Formula & Symmetry & Case & Method & Result \\
\hline
TlNa$_{5}$S$_{4}$ & Pmn2$_{1}$, No. 31 & ion: Na, by: vacancy & the learned potential PET-MAD (on structures that it relaxed and DFT didn't) & sodium vacancy migration energy E$_{m}$ (machine-learning interatomic potential) 0.17 eV; E$_{m}$(V_Na) for 3D percolation (MLIP) 0.29 eV \\
Na5La3O7 & I-4m2 & ion: Na, by: vacancy & the learned potential PET-MAD (on structures that it relaxed and DFT didn't) & sodium vacancy migration energy E$_{m}$ (machine-learning interatomic potential) 0.71 eV; E$_{m}$(V_Na) for 3D percolation (MLIP) 1.40 eV \\
SnHgNa$_{2}$S$_{4}$ & I-4, No. 82 & ion: Na, by: vacancy, directions: 1 & a learned potential (on structures that it relaxed and DFT didn't) & sodium vacancy migration energy E$_{m}$ (machine-learning interatomic potential) 0.19 eV \\
La$_{2}$Ca$_{4}$Na$_{4}$O$_{9}$ & Cmmm, No. 65 & ion: Na, by: vacancy & the learned potential PET-MAD (on structures that it relaxed and DFT didn't) & sodium vacancy migration energy E$_{m}$ (machine-learning interatomic potential) 0.81 eV \\